Calculated properties

formula; case; method; remark; slope of the formation energy with tensile biaxial strain in the (001) plane (charge +1, Fermi level at the valence band top) [meV/%]; slope of the formation energy with tensile strain under uniaxial stress along [100] (charge +1, Fermi level at the valence band top) [meV/%]
monoclinic gallium(III) oxide; Sn substituting for Ga adjacent to N substituting for O (Sn_Ga–N_O), minimum-energy configuration at every charge state; DD-r²SCAN; "the supercell may bias an open shell's anisotropy; not checked against measurements"; -169; -38